{"formula": "bare α-quartz SiO2(0001), closed by siloxane bridges", "case": "reaction H2 → H* + H* (dissociative adsorption), 1.44 nm² cell", "xc": "transition-state theory on HSE06-D3(BJ)//r²SCAN+rVV10", "remark": "r2SCAN+rVV10 missed its lab check on barriers; another bond may react more easily; may be largely strain", "base-10 logarithm of the forward reaction rate (s⁻¹ per vacant site) for the gaseous reactant at 1 Torr and 100 °C": -40.2, "base-10 logarithm of the forward reaction rate (s⁻¹ per vacant site) for the gaseous reactant at 1 Torr and 200 °C": -30.9, "base-10 logarithm of the forward reaction rate (s⁻¹ per vacant site) for the gaseous reactant at 1 Torr and 300 °C": -24.8, "base-10 logarithm of the forward reaction rate (s⁻¹ per vacant site) for the gaseous reactant at 1 Torr and 400 °C": -20.5}
{"formula": "H-terminated Ge(111)", "case": "reaction GeH4(g) + H* → GeH3* + H2(g) (exchange with a surface group; the molecule's Ge atom gives one of its own H atoms to the leaving group, and takes the surface's) at a surface Ge atom, 1.25 nm² cell", "xc": "transition-state theory on ωB97M-V//r²SCAN+rVV10 with a CCSD(T) cluster correction", "remark": "not checked against measurements", "log₁₀ of the rate of crossing the barrier from the gas, per free site, in s⁻¹, at p = 1 Torr and T = 300 °C": -12.9, "log₁₀ of the rate of crossing the barrier from the gas, per free site, in s⁻¹, at p = 1 Torr and T = 400 °C": -10.2, "log₁₀ of the rate of crossing the barrier from the gas, per free site, in s⁻¹, at p = 1 Torr and T = 500 °C": -8.1}
{"formula": "(111) surface of silicon with every outermost atom terminated by a single fluorine atom", "case": "etch step Cl2(g) → Cl (on a further Si) + Cl (on a further Si), with the surface's Si-Si and Si-Si parted, and Si-F formed (the first reaction of Cl2 near the Si-Si back bond of (*Si)SiF3; once the site has reacted with 2 F2), 1.15 nm² cell", "xc": "transition-state theory on HSE06-D3(BJ)//r²SCAN+rVV10", "remark": "r2SCAN+rVV10 missed its lab check on barriers; an adsorbed atom starts beneath the surface; another bond may react more easily", "base-10 logarithm of the reaction rate in s⁻¹ per unoccupied site, starting from the gaseous reactant at 1 Torr and 25 °C": -21.3, "base-10 logarithm of the reaction rate in s⁻¹ per unoccupied site, starting from the gaseous reactant at 1 Torr and 250 °C": -11.2, "base-10 logarithm of the reaction rate in s⁻¹ per unoccupied site, starting from the gaseous reactant at 1 Torr and 600 °C": -5.7, "log10 of the rate constant in s⁻¹ for passage from the adsorbed state through the TS at 25 °C": -14.5, "log10 of the rate constant in s⁻¹ for passage from the adsorbed state through the TS at 250 °C": -3.4}